Simulation summary

[r2SCAN+rVV10] the 180° domain wall on (11-20) in wurtzite Al0.583Lu0.417N, the armchair inversion boundary, one random arrangement of 240 sites: lattice parameter a of a single domain = 3.373 Å, c (single domain) = 5.107 Å
[PBEsol on r2SCAN geometries] platinum dialuminide (PtAl2) (Fm-3m), substitutional Hf impurity at the Pt site (remark: not checked against measurements): heat of solution of hafnium (references: bulk Hf and bulk Pt) = 4.62 eV
[PBE0-D3(BJ)//ωB97X-D3(BJ)] insertion GeH4(g) + SiF2(g) → GeH3SiHF2(g): enthalpy of reaction at 298 K = -147.6 kJ/mol
[HSE06 on r2SCAN geometries] a-In-Zn-O (cation ratio In:Zn = 1:3), H atom (neighbours Zn at 1.55 Å (which has 3 O), Zn at 1.83 Å (4 O), Zn at 2.13 Å (4 O); nearest O at 2.14 and 2.52 Å) at interstitial H (charge -1; as H on metal; nearest metals Zn at 1.5 Å, Zn at 1.8 Å, Zn at 2.1 Å, Zn at 2.7 Å and Zn at 3.1 Å) (remark: such values missed their lab check, which had only other elements; a learned potential made the glass; usually not the lowest form at this charge): ²H quadrupolar coupling constant (C_Q) = 0.074 MHz, η_Q = 0.46
[RPBE ΔSCF on r2SCAN+rVV10 geometries] bare Ir(111) slab, N atom (in C2H6N; bonded to 2 C, and to Ir of the surface) of the adsorbed product of the step Ta(NMe2)5 → Ta(NMe2)4* + NMe2*, 0.98 nm⁻² coverage (remark: not checked against measurements; the product may have lower forms): core-level N 1s binding-energy shift (relative to N bonded to 2 C and Ta in gaseous Ta(NMe2)5, a mean over 5 such atoms, after adding the adsorbate-free surface's work function) = 0.08 eV
[r2SCAN+rVV10] amorphous SiO2 with a surface OH density of 4.1 nm⁻², reaction (O)2AlCl* + H2O → (O)2Al(OH)* + HCl (co-reactant's ligand exchange; following O-H* + AlCl3 → O-AlCl2* + HCl and then O-H* + O-AlCl2* → (O)2AlCl* + HCl; the grafted Al is bonded to two O and one OH of the surface), cell area 1.45 nm² (remark: one patch of a glass that a learned potential made): ΔZPE (separated reactants → separated products) = -0.05 eV
[DD-PBE0 on HSE06 geometries] bixbyite In2O3 (Ia-3), vanadium (V, which isn't a vacancy) on In's site, charge 0, spin 1, on the In site with 6 O at a mean 2.19 Å, about C2 symmetry, nucleus: In with 6 O at 2.12 to 2.25 Å, 3.35 Å from the atom with the most spin, mean of 2 alike (remark: the isotropic part lacks core polarization): isotropic hyperfine coupling constant a_iso for ¹¹⁵In = 44.0 MHz, axial component of the ¹¹⁵In hyperfine tensor, (A∥ − a_iso)/2 = 0.82 MHz
[r²SCAN] V at an Ni site in a-Ni55W45, averaged over the different sites (remark: a learned potential made the glass): V Bader charge = 0.88 e, Bader atomic volume of V = 9.7 Å3, m_V = 0.3 Bohr magnetons, NN distance around V = 2.37 Å
[rev-vdW-DF2] C49-TiSi2(021), Si-terminated, with one Si at 5.1 Å depth replaced by Ag, axes a < c < b (remark: the real surface would probably be partly covered by its own adatoms): Ag height above the topmost atoms of the clean surface = -5.11 Å, Ag off-centering distance = 0.04 Å, Ag–Si nearest-neighbour distance = 2.55 Å, Ag–Ti nearest-neighbour distance = 2.74 Å, Bader charge of the silver atom = -0.61 e, maximum host-atom displacement = 0.14 Å
[harmonic transition-state theory on optB88-vdW//rev-vdW-DF2] dissociation of adsorbed (CH3)2NNH2 into CH3N(CH2)NH2* and H* on Rh(111) bearing 1.3 hexafluoroacetylacetonate per nm², 1.57 nm² cell, hfac: hexafluoroacetylacetonate (remark: the same calculation in rev-vdW-DF2 missed its lab check on clean surfaces' barriers; any barrier to entering the layer is left out; may be too fast, as any rise to the separated fragments isn't counted): log10 of the reactive sticking probability at 300 °C, assuming no blocking by the layer = 0.0
[rev-vdW-DF2] bare ruthenium (0001) substrate, band of the C-H stretch of CH3 bonded to N (mixed with the antisymmetric C-H stretch of CH3 bonded to N; the 3rd highest in wavenumber of 7 such; one mode per cell) at the reacting site after the step Ta(NMe2)5 → Ta(NMe2)4* + NMe2*, 1.0 nm² surface cell (remark: the product may have lower forms): bond length averaged over the stretching bonds = 1.105 Å
[PBEsol ΔSCF on r2SCAN+rVV10 geometries] bare monoclinic HfO2(-111), N atom (in C6H4N3; bonded to 2 N, and to Hf of the surface) of reacted benzotriazole (split into C6H4N3 (on Hf) and H (on O)), coverage 0.76 per nm² (remark: its lab check passed, but had no case like this; other products may be lower): N 1s BE (vs. E_vac of the adsorbate-free surface, one-point calibration to experiment) = 405.33 eV